Simulation summary

Within r2SCANh, strontium gallate in P63 is found to have a heat of formation of -2.46 eV atom⁻¹.

Within r2SCAN meta-GGA, Sr2Ag2ZrS5 (strontium silver zirconium sulfide) in C2/m is found to have a heat of formation of -1.56 eV atom⁻¹.

GdCu4In intermetallic in F-43m was studied in r2SCAN meta-GGA, where its heat of formation equals -0.28 eV atom⁻¹.

Ag4(SO4)Te in P213 was studied in r2SCAN meta-GGA, where its heat of formation equals -0.75 eV atom⁻¹.

YNbSi in P4/nmm was studied in r2SCAN meta-GGA, where its heat of formation equals -0.72 eV atom⁻¹.

tetragonal lithium metaborate was studied in r2SCANh, where its heat of formation equals -2.59 eV atom⁻¹. When LiBO2 (P21/c) is measured, the formation enthalpy is -246.7 kcal/mol (298 K).

Cs2KCuF6 in Fm-3m was studied in r2SCAN+U, where its heat of formation equals -2.58 eV atom⁻¹.

LaFeSi2 (lanthanum iron silicide) in Cmcm was studied in r2SCAN meta-GGA, where its heat of formation equals -0.58 eV atom⁻¹.

Within r2SCAN meta-GGA, Er6C3Te2 in P-3m1 is found to have a heat of formation of -0.91 eV atom⁻¹.

Within HSE06+D3, Ag2SnSeS2 in Cmc21 is found to have a heat of formation of -0.28 eV atom⁻¹.

Within r2SCAN+U, Ba2CuSi2O7 in P-421m is found to have a heat of formation of -2.90 eV atom⁻¹.

Within HSE06 hybrid DFT, Hg2SnSiAs4 in I-4 is found to have a heat of formation of -0.06 eV atom⁻¹.

BaLaCuTe3 (barium lanthanum copper telluride) in Pnma was studied in r2SCAN meta-GGA, where its heat of formation equals -1.54 eV atom⁻¹.

Within r2SCANh, indium(II) selenide in I4/mmm is found to have a heat of formation of -0.63 eV atom⁻¹. Measurements on InSe (phase not stated) find a formation enthalpy of -118 kJ/mol (298.15 K).

Within HSEsol, kesterite Ag2ZnGeS4 in I-4 is found to have a heat of formation of -0.50 eV atom⁻¹. As measured, Ag2ZnGeS4 (phase not stated) has a formation enthalpy of -449.2 kJ/mol (298.15 K, from equilibrium with GeS, GeS2 and ZnS, extrapolated from about 500 K, EMF of galvanic cells).

SrP2 in P21/c was studied in r2SCAN+rVV10, where its heat of formation equals -0.96 eV atom⁻¹.

HfZn4 intermetallic in Imma was studied in r2SCAN meta-GGA, where its heat of formation equals -0.18 eV atom⁻¹.

Ca2ZnO3 (calcium zinc oxide) in Cmc21 was studied in r2SCAN meta-GGA, where its heat of formation equals -2.60 eV atom⁻¹.

Within r2SCAN meta-GGA, Ti5O2 in C2/c is found to have a heat of formation of -1.72 eV atom⁻¹.

Within r2SCAN+rVV10, Zn3MnS4 (zinc manganese sulfide) in I-42m is found to have a heat of formation of -0.99 eV atom⁻¹.

Within r2SCAN+U, CaAl2(PO4)2F2 in C2 is found to have a heat of formation of -3.21 eV atom⁻¹.

HgTeSe2 in P42/ncm was studied in r2SCAN+rVV10, where its heat of formation equals -0.03 eV atom⁻¹.

YCu4P2 (yttrium copper phosphide) in R-3m was studied in r2SCAN meta-GGA, where its heat of formation equals -0.56 eV atom⁻¹.

Within r2SCAN meta-GGA, scheelite dysprosium orthovanadate is found to have a heat of formation of -3.29 eV atom⁻¹.